the reaction Ti(CH3CH(CH3)O)* → Ti(CH3C(CH3)O)* + H* on Si-terminated C49-TiSi2(021) (axes a < c < b) was studied in harmonic transition-state theory on optB88-vdW//rev-vdW-DF2 (remark: the same calculation in rev-vdW-DF2 missed its lab check on barriers; the barrier may be too low, as DFT didn't follow the whole path), where its lg(k_fwd/s⁻¹) at 200 °C equals 3.8, its lg(k_fwd/s⁻¹) at 300 °C equals 5.4, its lg(k_fwd/s⁻¹) at 400 °C equals 6.5 and its log₁₀(k_−1/s⁻¹), reverse step, per site with θ = 1 for each reacting adsorbate, T = 300 °C equals 7.9.

Within harmonic transition-state theory on optB88-vdW//rev-vdW-DF2, the ALD surface step Ni(CH2CHCH2)2* + H* → Ni(CH2CHCH2)* + CH3CHCH2* on the Ni-terminated δ-Ni2Si(100) slab (b < a < c convention) (remark: the same calculation in rev-vdW-DF2 missed its lab check on barriers; the barrier may be far too high, as the path may not begin at the reactant's lowest pose) is found to have a log10 of the forward rate constant in s⁻¹ at 200 °C, per site at unit coverages of 6.8, a log10 of the forward rate constant in s⁻¹ at 300 °C, per site at unit coverages of 7.9, a log10 of the forward rate constant in s⁻¹ at 400 °C, per site at unit coverages of 8.6 and a log₁₀(k_−1/s⁻¹), reverse step, per site with θ = 1 for each reacting adsorbate, T = 300 °C of 0.8.

the reaction Al(C2H5)3I* + TiI3* → Al(C2H5)2I* + Ti(C2H5)I3* on Al-terminated Al3Ti(110) was studied in harmonic transition-state theory on r2SCAN+rVV10//rev-vdW-DF2 (remark: the same calculation in rev-vdW-DF2 missed its lab check on barriers; may include the slab's own magnetism; the barrier may be too low, as DFT didn't follow the whole path), where its log10 of the forward rate constant in s⁻¹ at 200 °C, per site at unit coverages equals 5.0, its log10 of the forward rate constant in s⁻¹ at 300 °C, per site at unit coverages equals 6.2, its log10 of the forward rate constant in s⁻¹ at 400 °C, per site at unit coverages equals 7.0 and its log₁₀(k_−1/s⁻¹), reverse step, per site with θ = 1 for each reacting adsorbate, T = 300 °C equals 3.6.

Within harmonic transition-state theory on RPBE//rev-vdW-DF2, CH3CH2CH2CH2* dissociation to CH3CH2CHCH2* + H* at the (10-15) surface of ruthenium is found to have a lg(k_fwd/s⁻¹) at 200 °C of 12.8, a lg(k_fwd/s⁻¹) at 300 °C of 12.9, a lg(k_fwd/s⁻¹) at 400 °C of 13.0 and a log₁₀(k_−1/s⁻¹), reverse step, per site with θ = 1 for each reacting adsorbate, T = 300 °C of 7.9.

Within harmonic transition-state theory on r2SCAN+rVV10//rev-vdW-DF2, Al(N(CH3)2)3* → Al(N(CH3)2)2* + N(CH3)2* on the Al/Co-terminated CoAl(110) surface (remark: the same calculation in rev-vdW-DF2 missed its lab check on barriers; the program warned about an electronic state; the barrier may be far too high, as the path may not begin at the reactant's lowest pose; the slab's lower magnetic state isn't used) is found to have a lg(k_fwd/s⁻¹) at 200 °C of 9.7, a lg(k_fwd/s⁻¹) at 300 °C of 10.1, a lg(k_fwd/s⁻¹) at 400 °C of 10.4, a log₁₀(k_−1/s⁻¹), reverse step, per site with θ = 1 for each reacting adsorbate, T = 300 °C of 8.5 and a log10 of the reactive sticking coefficient at 300 °C of 0.0.

Within harmonic transition-state theory on rev-vdW-DF2, bond cleavage in Ta(NH)Br* yielding TaNBr* + H* on ε-TaN(10-11) terminated by N atoms (remark: this method missed its lab check on barriers) is found to have a lg(k_fwd/s⁻¹) at 200 °C of 6.1, a lg(k_fwd/s⁻¹) at 300 °C of 7.3, a lg(k_fwd/s⁻¹) at 400 °C of 8.2 and a log₁₀(k_−1/s⁻¹), reverse step, per site with θ = 1 for each reacting adsorbate, T = 300 °C of 0.6.

Within harmonic transition-state theory on RPBE//rev-vdW-DF2, the reaction Ru(CH3NC(CH3)NCH2)(Me-amd)(CO)2* → Ru(Me-amd)(CO)2* + CH3NC(CH3)NCH2* on Ru/Si-terminated CsCl-type RuSi(110) (Me-amd: N,N'-dimethylacetamidinate) is found to have a lg(k_fwd/s⁻¹) at 200 °C of 4.2, a lg(k_fwd/s⁻¹) at 300 °C of 5.9, a lg(k_fwd/s⁻¹) at 400 °C of 7.1 and a log₁₀(k_−1/s⁻¹), reverse step, per site with θ = 1 for each reacting adsorbate, T = 300 °C of -5.7.

the step in which adsorbed CH2C(O)CHCHCHCH and adsorbed O react to give adsorbed CHCHCHCHC(CH)O and adsorbed OH on Ir(211) was studied in harmonic transition-state theory on rev-vdW-DF2 (remark: this method missed its lab check on barriers; a much lower path may exist), where its log10 of the forward rate constant in s⁻¹ at 200 °C, per site at unit coverages equals -4.7, its log10 of the forward rate constant in s⁻¹ at 300 °C, per site at unit coverages equals -1.5, its log10 of the forward rate constant in s⁻¹ at 400 °C, per site at unit coverages equals 0.7 and its log₁₀(k_−1/s⁻¹), reverse step, per site with θ = 1 for each reacting adsorbate, T = 300 °C equals -1.8.